crystal, space group, theory, remark, bulk modulus B0 [GPa]
NaInS2, P-3m1, PBEsol, -, 51
Cu2SnSSe2, Cmc2_1, PET-MAD-S 1.6 (machine-learned potential), -, 64
Sn2Bi2STe4, R3m, rVV10, -, 32
RbKTl2Cu4Te4, C2/m, SevenNet-l3i5 (machine-learned potential), -, 28
Sr4SnSe5, R-3m, PBEsol, -, 47
SrZnHgAl2, Cmcm, PBEsol, -, 63
Ga2AlNP2, P3m1, PBEsol, -, 98
CdHgSeTe, R3m, PET-OMAD-S (machine-learned potential), -, 45
BaOs2O6, P-31m, SevenNet-l3i5 (machine-learned potential), -, 83
Ca4SiGeO8, F222, PBEsol, -, 101
Co3Ir3Ni2Si4, I-42m, HSE06, -, 220
BaSrCrTaO6, F-43m, Hartree-Fock, not the ground state, 185
Ba2HgSOBr2, Cm, PBEsol, -, 26
Ba2SrSO6, Fm-3m, optB88-vdW, -, 120
CaZn3Ga, I4mm, PBEsol, -, 65
Li2MgCl4, Cmmm, PBEsol, -, 26
LaTiAs, P4/nmm, PBEsol, -, 78
BaSr3AsBiO, I4mm, SevenNet-l3i5 (machine-learned potential), -, 36
SrCa3Zn2, P4mm, PET-OMat-S (machine-learned potential), -, 22
Sc4TiO4, I4/m, MACE-MPA-0 (machine-learned potential), -, 153
Mg2ZrO4, Imma, rigid-ion Morse (force field), -, 145
ZnHgSe2, Cm, PET-OMat-S+D3(BJ) (machine-learned potential), -, 53
Ru2CuAl3, P4/mmm, HSE12, -, 181
MgP2, Pna2_1, PBEsol, -, 56